r2SCAN+rVV10 gives the reaction N2H4 → NHNH2* + H* (dissociative adsorption) on Cu(100) surface, no adsorbates or surface termination groups (cell cross-section 1.01 nm² parallel to the surface) a ΔE_ZPE of the intrinsic activation barrier (adsorbed state → TS) of -0.23 eV, a ZPE correction to the transition state energy, referenced to the separated reactants of -0.15 eV, a zero-point energy correction to the adsorption energy before reaction of 0.08 eV and a zero-point vibrational energy (ZPVE) correction to the reaction energy of the product relative to the separated reactants of -0.14 eV.